Simulation summary

Ta2Ru3 (space group I4/mmm, no. 139), (110)-oriented surface, 4.5 Å thick layer by rMS-RPBEl => calculated Eg 0.0 eV
Co2AuSn4 (space group R-3m, no. 166), Cu_Co center, site fraction 1/8 by DFT-HSE06 => N(E) within ~0.4 eV of EF 0.346 states/eV per atom
PbSnSTe (space group Pmm2, no. 25) by PET-OMAD-S (machine-learned potential) => highest Γ-point phonon frequency of the simulation cell 187.8 1/cm
Zn2HfSiO6 (space group R3, no. 146) by DFT-PBEsol (remark: doubtful: two programs disagree under PBEsol) => harmonic mean of the directional hole effective masses 2.883 m_e
LaCoZn (space group P-62m, no. 189), (10-10)-oriented surface, 12.1 Å thick layer by DFT-r2SCAN => N(E) within ~0.2 eV of EF 0.562 states/eV per atom
BaSrPtSi (space group R3m, no. 160), (11-20)-oriented surface, 4.3 Å thick layer by DFT-r2SCAN => N(E) within ~0.2 eV of EF 0.874 states/eV per atom
Ti2RhN (space group R-3m, no. 166), (11-20)-oriented surface, 5.8 Å thick layer by DFT-r2SCAN => γ_surf 2.4 J m⁻²
beta-Mn-type Mo3Al2C by r²SCAN+SOC => N(E) within ~0.4 eV of EF 0.627 states/eV per atom
BeZn4S5 (space group I-4m2, no. 119), (100)-oriented surface, 7.4 Å thick layer by sX-LDA (remark: doubtful: it includes the strain energy of another functional's geometry) => γ_surf 0.6 J m⁻²
SrOsO3 (space group C2/m) by DFT-r2SCAN => smallest interatomic separation 1.862 angstrom
CaPt3Si (space group I4mm, no. 107), (100)-oriented surface, 8.0 Å thick layer by DFT-r2SCAN => γ_surf 1.5 J m⁻²
Pb4SnSe2Te3 (space group C2/m, no. 12), As_Te center (site 2 of 2), site fraction 1/9 by DFT-HSE06 (remark: doubtful: it includes the strain energy of another functional's geometry) => substitution energy E_sub 1.4 eV
Ga4NPAs2 (space group I-42m, no. 121) by sX-LDA => calculated largest gap near EF 0.638 eV, calculated electronic gap between occupied and empty levels 0.638 eV
Ba8Sr2Ca (space group P-1, no. 2) by DFT-r2SCAN => N(E) within ~0.4 eV of EF 1.450 states/eV per atom
ScPdSi (space group Pnma, no. 62), (001)-oriented surface, 11.2 Å thick layer by DFT-HSE06 (remark: doubtful: it includes the strain energy of another functional's geometry) => γ_surf 2.0 J m⁻²
InGa3Al3Sb7 (space group Imm2) by SOGGA11-X => calculated largest gap near EF 2.429 eV, calculated electronic gap between occupied and empty levels 2.429 eV
Zr3GeSi (space group C2/m, no. 12), neutral V_Zr center (next to 2 Ge and 2 Si), 30-site supercell, all Δμ = 0 relative to the elemental phases by r²SCAN+SOC (remark: doubtful: it includes the strain energy of another functional's geometry) => formation energy E_f 3.2 eV
ScSbNi2O6 (space group R3, no. 146), vanadium at the Ni position (site 2 of 2), site fraction 1/8 by DFT-PBEsol (remark: doubtful: two programs disagree under PBEsol) => maximum spin magnetic moment on a single atom 1.900 μB
Li4YLu3Pt4Ge4 (space group P-43m) by DFT-HSE06 => volume 17 Å^3/atom
Ge6SSe4Te (space group P1), neutral Ge vacancy (site 6 of 6), 24-atom cell, from the pure elements by DFT (LDA) (remark: doubtful: it includes the strain energy of another functional's geometry) => formation energy E_f 0.6 eV
ZrO2 (space group C2/m), (010) surface, 16.3 Å film by DFT-PBEsol => electron affinity 2.7 eV [experiment: ZrO2 (phase not stated): electron affinity = 2.07 eV]
BaMgCu (space group P4/nmm), (101) surface, 7.8 Å film by vdW-DF-C09 => WF 2.5 eV
Sn5Ge8C (space group Cm, no. 8), In_Sn center (site 5 of 5), site fraction 1/15 by AM05 => calculated electronic gap between occupied and empty levels 0.000 eV
YFePd6 (space group P4/mmm, no. 123) by DFT-r2SCAN => N(E) within ~0.4 eV of EF 0.621 states/eV per atom, near-EF spin polarization -18.35 %, maximum spin magnetic moment on a single atom 3.639 μB